Task: estimate the transition-state theory with Eckart tunneling on r²SCAN-D4//ωB97X-D3(BJ) result for the exchange reaction Zn(CH₃)₂(g) + SiH₂Cl₂(g) → Zn(CH₃)Cl(g) + SiH₂ClCH₃(g) (remark: not checked against measurements).
Answer: log₁₀[k_∞(100 °C)/(cm³ molec⁻¹ s⁻¹)] -27.1, log₁₀[k_∞(200 °C)/(cm³ molec⁻¹ s⁻¹)] -24.4, log₁₀[k_∞(300 °C)/(cm³ molec⁻¹ s⁻¹)] -22.6 and log₁₀[k_∞(400 °C)/(cm³ molec⁻¹ s⁻¹)] -21.3

Task: estimate the transition-state theory with Eckart tunneling on CCSD(T)//ωB97X-D3(BJ) result for the gas-phase abstraction ZnCl2 + H → ZnCl + HCl (remark: this method's rates of abstraction were about tenfold off measurements; its basis overbinds saddles with such heavy atoms, so the barrier is probably too low).
Answer: log₁₀[k_∞(100 °C)/(cm³ molec⁻¹ s⁻¹)] -14.6, log₁₀[k_∞(200 °C)/(cm³ molec⁻¹ s⁻¹)] -13.5, log₁₀[k_∞(300 °C)/(cm³ molec⁻¹ s⁻¹)] -12.8 and log₁₀[k_∞(400 °C)/(cm³ molec⁻¹ s⁻¹)] -12.3

Q: What does transition-state theory with Eckart tunneling on r²SCAN-D4//ωB97X-D3(BJ) give for In(CH₃)₃ + N₂H₄ → In(NH₂NH)(CH₃)₂ + CH₄ (gas-phase protonolysis) (remark: the same calculation in ωB97M-V missed its lab check on rates)?
A: The log₁₀[k_∞(100 °C)/(cm³ molec⁻¹ s⁻¹)] is -20.5, the log₁₀[k_∞(200 °C)/(cm³ molec⁻¹ s⁻¹)] is -19.3, the log₁₀[k_∞(300 °C)/(cm³ molec⁻¹ s⁻¹)] is -18.4 and the log₁₀[k_∞(400 °C)/(cm³ molec⁻¹ s⁻¹)] is -17.7.

Q: What does transition-state theory with Eckart tunneling on PBE0-D3(BJ)//ωB97X-D3(BJ) give for the gas-phase silylation Sc(MeCp)3 + SiH4 → Sc(MeCp)2(SiH3) + MeCpH (MeCpH: 1-methylcyclopentadiene) (remark: not checked against measurements)?
A: The log₁₀[k_∞(100 °C)/(cm³ molec⁻¹ s⁻¹)] is -24.0, the log₁₀[k_∞(200 °C)/(cm³ molec⁻¹ s⁻¹)] is -21.7, the log₁₀[k_∞(300 °C)/(cm³ molec⁻¹ s⁻¹)] is -20.3 and the log₁₀[k_∞(400 °C)/(cm³ molec⁻¹ s⁻¹)] is -19.2.

Q: What does transition-state theory with Eckart tunneling on r²SCAN-D4//ωB97X-D3(BJ) give for the gas-phase reaction Al(CH3CH(CH3)O)(CH3)2 + Si(NH2)4 → Al(CH3)2(NH2) + Si(NH2)3(OCH(CH3)2) (second reactant: a molecular model of an amino group; surface modeled: silicon nitride) (remark: not checked against measurements; the pair has a much lower bound form, so the molecule may stay on the site instead; overstated, as the saddle lies below the reactants)?
A: The log₁₀[k_∞(100 °C)/(cm³ molec⁻¹ s⁻¹)] is -9.9, the log₁₀[k_∞(200 °C)/(cm³ molec⁻¹ s⁻¹)] is -11.2, the log₁₀[k_∞(300 °C)/(cm³ molec⁻¹ s⁻¹)] is -12.2 and the log₁₀[k_∞(400 °C)/(cm³ molec⁻¹ s⁻¹)] is -12.8.

Task: estimate the transition-state theory with Eckart tunneling on r²SCAN-D4//ωB97X-D3(BJ) result for the gas-phase abstraction Co(tmeda)Cl2 + CH3 → Co(CH3N(CH3)CH2CHN(CH3)CH3)Cl2 + CH4 (tmeda: tetramethylethylenediamine) (remark: not checked against measurements; spin-contaminated).
Answer: log₁₀[k_∞(100 °C)/(cm³ molec⁻¹ s⁻¹)] -15.8, log₁₀[k_∞(200 °C)/(cm³ molec⁻¹ s⁻¹)] -15.4, log₁₀[k_∞(300 °C)/(cm³ molec⁻¹ s⁻¹)] -15.1 and log₁₀[k_∞(400 °C)/(cm³ molec⁻¹ s⁻¹)] -14.8

Task: estimate the transition-state theory with Eckart tunneling on ωB97M-V//ωB97X-D3(BJ) result for the gas-phase reaction Al(CH3CH(CH3)O)(CH3)2 + HOSiH2OSiH2OH → Al(OSiH2OSiH2OH)(CH3)2 + CH3CH(CH3)OH (path: proton relay through the neighboring OH; second reactant: a molecular model of a pair of neighbouring silanols; surface modeled: silica) (remark: not checked against measurements; in ωB97M-V at 300 °C it's limited by collisions, so only an upper bound; the direct proton transfer may be lower; overstated, as the saddle lies below the reactants).
Answer: log₁₀[k_∞(100 °C)/(cm³ molec⁻¹ s⁻¹)] -9.5, log₁₀[k_∞(200 °C)/(cm³ molec⁻¹ s⁻¹)] -9.5, log₁₀[k_∞(300 °C)/(cm³ molec⁻¹ s⁻¹)] -9.6 and log₁₀[k_∞(400 °C)/(cm³ molec⁻¹ s⁻¹)] -10.5

Task: estimate the transition-state theory with Eckart tunneling on PW6B95-D3(BJ)//ωB97X-D3(BJ) result for the gas-phase reaction Ti(N(CH3)2)4 + cyclo[CH2SiH2CH2SiH2] → Ti(CH2SiH2CH2SiH2N(CH3)2)(N(CH3)2)3 (second reactant: a molecular model of a carbosilane ring of two Si; surface modeled: a low-k organosilicate) (remark: not checked against measurements; another of the model's groups binds in the highest saddle, which may lie too low).
Answer: log₁₀[k_∞(100 °C)/(cm³ molec⁻¹ s⁻¹)] -24.9, log₁₀[k_∞(200 °C)/(cm³ molec⁻¹ s⁻¹)] -23.3, log₁₀[k_∞(300 °C)/(cm³ molec⁻¹ s⁻¹)] -22.1 and log₁₀[k_∞(400 °C)/(cm³ molec⁻¹ s⁻¹)] -21.3

Task: estimate the transition-state theory with Eckart tunneling on ωB97M-V//ωB97X-D3(BJ) result for the gas-phase oxidative addition of CH₃CH₂I to Ru(CO)₃ to form Ru(C₂H₅)I(CO)₃ (remark: this method missed its lab check on rates; a lower saddle may exist; part of the path wasn't followed, so the barrier may be higher; overstated, as the saddle lies below the reactants; may be far slower at low pressure; backside and radical paths weren't searched).
Answer: log₁₀[k_∞(100 °C)/(cm³ molec⁻¹ s⁻¹)] -9.6, log₁₀[k_∞(200 °C)/(cm³ molec⁻¹ s⁻¹)] -9.6, log₁₀[k_∞(300 °C)/(cm³ molec⁻¹ s⁻¹)] -10.1 and log₁₀[k_∞(400 °C)/(cm³ molec⁻¹ s⁻¹)] -10.8

Q: What does transition-state theory with Eckart tunneling on PBE0-D3(BJ)//ωB97X-D3(BJ) give for the gas-phase reaction Si(CH3)3(N(CH3)2) + SiH3NHSiH3 → Si(CH3)3(N(SiH3)2) + HN(CH3)2 (second reactant: a molecular model of an imide bridge; surface modeled: silicon nitride) (remark: not checked against measurements)?
A: The log₁₀[k_∞(100 °C)/(cm³ molec⁻¹ s⁻¹)] is -31.3, the log₁₀[k_∞(200 °C)/(cm³ molec⁻¹ s⁻¹)] is -28.2, the log₁₀[k_∞(300 °C)/(cm³ molec⁻¹ s⁻¹)] is -26.2 and the log₁₀[k_∞(400 °C)/(cm³ molec⁻¹ s⁻¹)] is -24.8.

Q: What does transition-state theory with Eckart tunneling on PBE0-D3(BJ)//ωB97X-D3(BJ) give for the exchange reaction NbF₅(g) + BCl₃(g) → NbClF₄(g) + BCl₂F(g) (remark: not checked against measurements; overstated, as the saddle lies below the reactants)?
A: The log₁₀[k_∞(100 °C)/(cm³ molec⁻¹ s⁻¹)] is -15.3, the log₁₀[k_∞(200 °C)/(cm³ molec⁻¹ s⁻¹)] is -15.1, the log₁₀[k_∞(300 °C)/(cm³ molec⁻¹ s⁻¹)] is -14.9 and the log₁₀[k_∞(400 °C)/(cm³ molec⁻¹ s⁻¹)] is -14.8.

Task: estimate the transition-state theory with Eckart tunneling on PW6B95-D3(BJ)//ωB97X-D3(BJ) result for the O-atom transfer Co(CO)₂(NO)(g) + N₂O(g) → CoO(CO)₂(NO)(g) + N₂(g) (remark: the same calculation in ωB97M-V missed its lab check on rates; spin-contaminated; a lower saddle may exist; one step's saddle wasn't found in DFT; needs a change of spin, so may be far slower).
Answer: common logarithm of the limiting high-pressure second-order rate constant in cm³/(molecule·s) at 100 °C via the triplet pathway -29.2, common logarithm of the limiting high-pressure second-order rate constant in cm³/(molecule·s) at 200 °C via the triplet pathway -25.6, common logarithm of the limiting high-pressure second-order rate constant in cm³/(molecule·s) at 300 °C via the triplet pathway -23.3 and common logarithm of the limiting high-pressure second-order rate constant in cm³/(molecule·s) at 400 °C via the triplet pathway -21.6